Simulation summary

PBEsol (partly with r2SCAN force constants) + T-matrix and Boltzmann transport run on IGZO (space group R3m), Be-on-Ga substitution, ordered host, 1×10²⁰ defects per cm³ in charge state -1, excluding free-carrier scattering (remark: the same calculation in r2SCAN missed its lab check on dopants that give free carriers; the defect's scattering is probably a little low; the real, disordered material conducts heat much less well) finished: average phonon-defect scattering rate at 1 THz due to force-constant changes only = 0.31 ns⁻¹, average phonon-defect scattering rate at 1.5 THz due to force-constant changes only = 2.1 ns⁻¹
r2SCAN + T-matrix and Boltzmann transport run on beta-gallium sesquioxide, S-on-O substitution, off-site S on a threefold O site with two octahedral Ga neighbors, q = +2, 1×10²⁰ cm⁻³ defects, no phonon scattering by free carriers (remark: this method missed its lab check on dopants that give free carriers; the defect's scattering is probably a little low; the longest shear waves are probably too slow) finished: average phonon-defect scattering rate at 1 THz due to force-constant changes only = 0.79 ns⁻¹